perovskite mercury titanate (R$\bar{3}$c, No. 167), +2% [1$\bar{1}$00] uniaxial strain by HSE03 => calculated bandgap 2.49 eV
cubic Ca$_2$SbPO$_6$ (Fm$\bar{3}$m, No. 225), at p = 12 GPa by PBE => calculated bandgap 2.01 eV
rhombohedral Hf$_5$C$_4$N (R$\bar{3}$m, No. 166), under biaxial strain of +3.6% in the (0001) plane, other dimensions fixed by PBEsol => calculated bandgap 0.00 eV
monoclinic CuBr$_2$ (cupric bromide) (C2/m, No. 12), -0.8% equibiaxial strain in (001) by GFN1-xTB (tight binding) (remark: doubtful: it relaxed to a cell whose proportions differ from the given one's by over 8%) => calculated bandgap 0.00 eV
orthorhombic MgZnP$_2$C$_2$ (Pmm2, No. 25) by PBE => calculated bandgap 0.00 eV
Ti2TaMoSe8 (Pmm2) by r²SCAN+rVV10 => calculated bandgap 0.00 eV
Ga4SeS3 (Pm) by HSE06@PBE => calculated bandgap 2.55 eV
monoclinic HfSSe (P2$_1$/m, No. 11), +1.6% [001] uniaxial strain by HSE06 => calculated bandgap 1.30 eV
rhombohedral InScO$_3$ (R3c, No. 161), at the lattice parameters of GaScO$_3$ by HSE06 => calculated bandgap 5.07 eV
PdPt3Si4 (Amm2), -1% uniaxial strain along [010] by PBE => calculated bandgap 0.00 eV
Sr3O2Se (P-3m1), on the lattice of Sr3O2S by WC => calculated bandgap 1.46 eV
tetragonal GeZr$_4$O$_{10}$ (I4/mmm, No. 139), at the lattice parameters of HfZr$_4$O$_{10}$ by PBE (remark: doubtful: the gap is so narrow that the bands may be crossed or inverted) => calculated bandgap 0.08 eV